Computed values

compound	symmetry	case	functional	average volume per atom [Å^3/atom]
tetragonal HfTi3Mo2Pt2	I4mm, no. 107	+1.2% biaxial strain in the (110) plane	r2SCAN	16.4